| formula | symmetry | theory | static permittivity | experiment |
|---|---|---|---|---|
| barium yttrium oxide (BaY₂O₄) | Pnma, orthorhombic | PBE0 | 17.9 | - |
| O₄WY | Cmmm, orthorhombic | r²SCAN+U, with HSE06's ε∞ | 45.1 | - |
| Ruddlesden–Popper Ba₃O₇Zr₂ | - | r²SCANh | 35.4 | - |
| Ba₃O₉TiWZn | P3m1, trigonal | r²SCANh | 35.0 | - |
| Ca2AlF7 | Pnma | r²SCAN+rVV10 | 6.5 | - |
| O₅Sc₂Ti | Pnma, orthorhombic | DFT (r2SCAN) | 25.2 | - |
| BeCdGe₂P₄ | I4̄, tetragonal | r²SCANh | 11.4 | - |
| smithsonite (zinc carbonate) | R3̄c, rhombohedral | DFT (r2SCAN) | 9.7 | static permittivity 9.5 (smithsonite) |
| Pt4SeS3 | I-42m | DFT (r2SCAN) | 14.4 | - |
| NaMnVO4 | Pnma | r²SCAN+U, with HSE06's ε∞ | 15.9 | - |
| Mg₃Nb₆O₁₁ | P3̄m1, trigonal | DFT (r2SCAN) | 12.9 | - |
| AgGaS₄Sn | I4̄, tetragonal | r²SCANh | 8.6 | - |
| pyrochlore lanthanum hafnium oxide | Fd3̄m, cubic | DFT (LDA) | 25.3 | La2Hf2O7 (pyrochlore, Fd-3m): static permittivity 22 (298 K, approximate, 25 nm epitaxial film on Si(001), high frequency, C-V accumulation capacitance) |
| GeO₅SnSr | C2/c, monoclinic | DFT (r2SCAN) | 11.2 | - |
| wurtz-stannite CdGeLi₂S₄ | - | r²SCANh | 7.3 | - |
| ZnAl2Te4 | I-4 | DFT (r2SCAN) | 9.6 | - |